compound; space group; case; theory; remark; result
iridium monosilicide; Pnma, orthorhombic; one P atom captured by the Ir monovacancy, P next to 5 Ir, one Si atom moved from its own site to a site of Ir; RPBE on rescaled r²SCAN geometries; "not checked against measurements; the lowest interstitial has a host atom off its site, which may take a high barrier to reach; in the undisturbed crystal it would dissolve less, bind to vacancies more strongly and perhaps move faster"; "E_b of interstitial P to the vacancy (no ZPE, E_b > 0 for attraction) 1.79 eV; P–vacancy binding energy (relative to interstitial P, positive for attraction, with r2SCAN ZPE correction) 1.79 eV"
tantalum disilicide; P6_222, hexagonal; one P atom captured by the Si monovacancy, P next to 5 Ta and 7 Si; RPBE on rescaled r²SCAN geometries; not checked against measurements; "E_b of interstitial P to the vacancy (no ZPE, E_b > 0 for attraction) 5.72 eV; P–vacancy binding energy (relative to interstitial P, positive for attraction, with r2SCAN ZPE correction) 5.74 eV"
molybdenum mononitride; Pnma, orthorhombic; one P atom captured by the N monovacancy, P next to 6 Mo and 6 N; DFT (r2SCAN); "not checked against measurements; the small cell strains the interstitial, raising its energy"; "E_b of interstitial P to the vacancy (no ZPE, E_b > 0 for attraction) 4.37 eV; vacancy trapping energy of interstitial phosphorus with zero-point correction (positive when trapping is favorable) 4.37 eV"